Calculated properties

formula; symmetry; functional; total magnetic moment per atom [Bohr magnetons per atom]
As3P; R-3m, #166; r2SCAN; 0.00